Task: estimate the DFT-r2SCAN result for InReZr2 [P4/mmm, #123].
Answer: enthalpy of formation -0.39 eV atom⁻¹

Q: What does DFT-r2SCAN give for CoFe14Mn [R3m, #160]?
A: The enthalpy of formation is 0.00 eV atom⁻¹.

Q: What does r2SCAN+rVV10 give for HoLiS2 [R-3m, #166]?
A: The enthalpy of formation is -2.15 eV atom⁻¹.

Task: estimate the DFT-r2SCAN result for RuZn9Mg17O27 [R3m, #160].
Answer: enthalpy of formation -2.39 eV atom⁻¹